Calculated properties

Formula  Symmetry  Case  Method  Remark  Result
ordered In0.75Al0.25P0.25Sb0.75  Pmm2, orthorhombic  neutral P_i defect, 32 atoms per supercell  PBEsol  -  calculated HOMO-LUMO gap 0.000 eV
ScPdIn2  C2/m  (110) surface, 11.2 Å film  HSE06  -  work function Φ 3.9 eV
NbSn2S4Se2  C2/m  -  HSE06+D3(BJ)  -  density of states within about 0.4 eV of the Fermi energy 0.190 states/eV per atom
Mg2ScTi3S8  R-3m, rhombohedral  N_S defect (next to 1 Mg and 3 Ti), 1 of 16 replaced  mBEEF  doubtful: the average over energy may be far from the value at the Fermi level itself, and can even change the other way  density of states within about 0.4 eV of the Fermi energy 0.590 states/eV per atom
LaAu2  -  (110) film, about 8 Å thick  PBEsol  -  lattice constant a 5.938 Å; lattice parameter b 5.938 Å; mean NN distance 2.845 Å; thickness t measured between outermost atomic centres 6.833 Å
MgScNi  P-62m  (10-10) surface, 6.1 Å film  HSE06  -  work function Φ 3.3 eV
NaLiTe(010) surface  Pnma, orthorhombic  thickness t = 9.1 Å  HSE06  -  mean NN distance 2.826 Å; height difference between the highest and lowest nuclei in the film 6.900 Å; minimum atomic pair distance r_min 2.699 Å
Y2CN2O2  P63/mmc  B substituting for C, 1 in 6  r2SCAN  -  lattice constant a 3.706 Å; unit-cell parameter c 16.43 Å; avg. dopant–NN distance (2 neighbors) 1.329 Å; ΔV/V (per-atom volumes) 0.327 %